Computed values

amorphous InGaZnO4 cooled from the melt at 3 K/ps, O atom (bonded to 2 In and 1 Ga; 3.21 Å from the defect) at an O vacancy holding two H (charge +2; as one H on metal and a hydroxyl; the missing O was bonded to 2 In and 2 Zn; nearest metals In at 2.1 Å, In at 2.1 Å, Zn at 2.2 Å, Zn at 2.5 Å and Ga at 3.4 Å) by HSE06 on r2SCAN geometries (remark: such values missed their lab check; a learned potential made the glass) → quadrupole coupling C_Q of ¹⁷O 4.04 MHz